## Si-Si scission by OH⁻(aq) (Si model cluster: SiF₃-SiH₂SiH₃), 3 additional explicit H₂O, etchant at 1 mol L⁻¹, associative reaction path
LC-ωPBE-D3(BJ)/SMD//B3LYP-D4 results
remark: this method missed its lab check; in ωB97M-V/SMD it lies below a neighboring minimum, so is no barrier from that side
TS2 free energy vs. free reactants (2 H transfers, 25 °C): 14.6 kJ/mol

## aqueous-phase scission of the silicon–nitrogen bond in SiF₃-NHCH₃ (a molecular model for SiCN) by the F⁻ ion, 3 additional explicit H₂O, etchant at 1 mol L⁻¹, associative reaction path
DLPNO-CCSD(T)/CBS//B3LYP-D4 plus ωB97M-V/SMD solvation results
remark: this method missed its lab check; in ωB97M-V/SMD it lies below a neighboring minimum, so is no barrier from that side
ΔG_TS2 relative to the free reactants (Si-O bond forming, T = 25 °C): 16.9 kJ/mol
G(TS3, 3 H transfers) − ΣG(isolated reactants) at 25 °C: 20.5 kJ/mol

## Si–Si bond cleavage by aqueous NH₂O⁻ at the (100)-like Si(OH)₂-Si edge site of the H-terminated Si10 cage cluster, 3 additional explicit H₂O, etchant at 1 mol L⁻¹, associative reaction path
LC-ωPBE-D3(BJ)/SMD//B3LYP-D4 results
remark: this method missed its lab check; in ωB97M-V/SMD it lies below a neighboring minimum, so is no barrier from that side
Gibbs free energy of TS2 (Si–Si bond cleavage) relative to the separated reactants at 25 °C: 4.2 kJ/mol

## the aqueous cleavage of the Si-O bond of Si(OSiH3)F2-OSiH3 (a cluster model of SiO2) by H3PO4, 4 further explicit waters, etchant at 1 mol/L, associative path
r²SCAN-D4/SMD//B3LYP-D4 results
remark: this method missed its lab check; in ωB97M-V/SMD it lies below a neighboring minimum, so is no barrier from that side
ΔG(separated reactants → TS2) at 25 °C (H transfer): 36.6 kJ/mol

## the aqueous cleavage of the Si-Br bond of SiH(SiH3)2-Br (a cluster model of silicon after a halogen's etch) by F⁻, 3 further explicit waters, etchant at 1 mol/L, associative path
ωB97M-V/SMD//B3LYP-D4 results
remark: this method missed its lab check; no saddle was found, so a constrained structure stands in for it
relative free energy of TS2 at 25 °C (Si-Br cleavage, separated reactants taken as zero): -43.2 kJ/mol

## acid hydrolysis of the Si–O bond in the SiO₂ cluster model Si(OH)F₂-OSiH₃ by aqueous H₃O⁺, 4 additional explicit H₂O, etchant at 1 mol L⁻¹, associative reaction path
PBE0-D3(BJ)/SMD//B3LYP-D4 results
remark: this method missed its lab check; in ωB97M-V/SMD it lies below a neighboring minimum, so is no barrier from that side; probably too high, as the hydronium must stay beside the bond
ΔG(separated reactants → TS2) at 25 °C (H transfer): 48.1 kJ/mol
Gibbs free energy of TS3 (H transfer) relative to the separated reactants at 25 °C: 50.5 kJ/mol

## H₃O⁺-mediated Si–N hydrolysis in the SiN_x cluster model Si(NHSiH₃)₂F-NHSiH₃ in aqueous acid, 3 additional explicit H₂O, etchant at 1 mol L⁻¹, associative reaction path
ωB97M-V/SMD//B3LYP-D4 results
remark: this method missed its lab check; in ωB97M-V/SMD it lies below a neighboring minimum, so is no barrier from that side
ΔG(separated reactants → TS2) at 25 °C (H transfer): 31.7 kJ/mol
Gibbs free energy of TS3 (H transfer) relative to the separated reactants at 25 °C: 29.2 kJ/mol

## aqueous hydrolysis of the silicon–nitrogen bond by H2O in silicon nitride modeled as the SiF₃-NHSi(OH)₃ cluster, +3 explicit H2O, pure H2O, associative
PBE0-D3(BJ)/SMD//B3LYP-D4 results
remark: this method missed its lab check; in ωB97M-V/SMD it lies below a neighboring minimum, so is no barrier from that side
ΔG(separated reactants → TS2) at 25 °C (H transfer): 0.9 kJ/mol

## aqueous-phase scission of the silicon–oxygen bond in Si(OSiH₃)₂F-OSiH₃ (a molecular model for SiO₂) by the F⁻ ion, 3 additional explicit H₂O, etchant at 1 mol L⁻¹, associative reaction path
ωB97M-V/SMD//B3LYP-D4 results
remark: this method missed its lab check; no saddle was found, so a constrained structure stands in for it
relative free energy of TS2 at 25 °C (Si-O cleavage, separated reactants taken as zero): 72.9 kJ/mol

## Ge-Ge bond oxidation by aqueous H₂SO₅ in wet etching of germanium (modeled as a GeH(GeH₃)(OH)-GeH₃ cluster), nonconcerted oxidation, 3 additional explicit H₂O, 1 M preformed etchant complex
ωB97M-V/C-PCM//B3LYP-D4 results
remark: this method missed its lab check; in ωB97M-V/SMD it lies below a neighboring minimum, so is no barrier from that side
ΔG(separated reactants → TS2) at 25 °C (H transfer): 23.8 kJ/mol

## reaction in which H₂O₂ oxidizes the Si-Si bond of the silicon model cluster SiF₃-SiH₂OH in water, microsolvated by 3 additional H2O, c(etchant) = 1 mol/L, oxidation in multiple steps
ωB97M-V/C-PCM//B3LYP-D4 results
remark: this method missed its lab check; in ωB97M-V/SMD it lies below a neighboring minimum, so is no barrier from that side
ΔG(separated reactants → TS2) at 25 °C (H transfer): 23.7 kJ/mol

## Si–N bond rupture upon H₃PO₄ attack on the silicon nitride model compound Si(NHSiH₃)(NH₂)₂-NH₂ in aqueous media, 3 additional explicit H₂O, etchant at 1 mol L⁻¹, associative reaction path
ωB97M-V/SMD//B3LYP-D4 results
remark: this method missed its lab check; in ωB97M-V/SMD it lies below a neighboring minimum, so is no barrier from that side
TS2 free energy vs. free reactants (2 H transfers, 25 °C): -19.0 kJ/mol

## the aqueous cleavage of the Si-Br bond of Si(SiH3)3-Br (a cluster model of silicon after a halogen's etch) by HF, 4 further explicit waters, etchant at 1 mol/L, associative path
ωB97M-V/C-PCM//B3LYP-D4 results
remark: this method missed its lab check; no saddle was found, so a constrained structure stands in for it
relative free energy of TS2 at 25 °C (Si-Br cleavage, separated reactants taken as zero): 1.9 kJ/mol

## the aqueous cleavage of the Si-Ge bond of SiH3-GeH3 (a cluster model of SiGe) by OH⁻ with N(CH3)4⁺, 3 further explicit waters, etchant at 1 mol/L, its parts already together, associative path
r²SCAN-D4/SMD//B3LYP-D4 results
remark: this method missed its lab check; no saddle was found, so a constrained structure stands in for it; in ωB97M-V/SMD it lies below a neighboring minimum, so is no barrier from that side
relative free energy of TS2 at 25 °C (Si-Ge cleavage, separated reactants taken as zero): 26.0 kJ/mol

## water-induced Si–O bond scission in aqueous Si(OH)₂F-OSiH₃ (a molecular model of SiO₂), +4 explicit H2O, pure H2O, associative
r²SCAN-D4/SMD//B3LYP-D4 results
remark: this method missed its lab check; in ωB97M-V/SMD it lies below a neighboring minimum, so is no barrier from that side
ΔG(separated reactants → TS2) at 25 °C (H transfer): 28.2 kJ/mol

## Si-O bond breaking by H2O, with assistance from H₃PO₄, in the water-solvated SiH(GeH₃)₂-OH cluster model of SiGe, 3 additional explicit H₂O, etchant at 1 mol L⁻¹, associative reaction path
r²SCAN-D4/SMD//B3LYP-D4 results
remark: this method missed its lab check; in ωB97M-V/SMD it lies below a neighboring minimum, so is no barrier from that side
ΔG(TS2, Si–O cleavage + H transfer) vs. separated reactants at 25 °C: 61.3 kJ/mol